We ran DFT-HSE06 on Al1 Ru3 Ti2 (P4/mmm) (remark: without LO-TO splitting) and found that its ω_max(Γ) is 383 1/cm.
When Sr2RuHgO6 (C2/m) (on the lattice of Sr2RuZnO6) is calculated with MACE-MPA-0 (machine-learned potential) (remark: without LO-TO splitting), the ω_max(Γ) is 708 1/cm.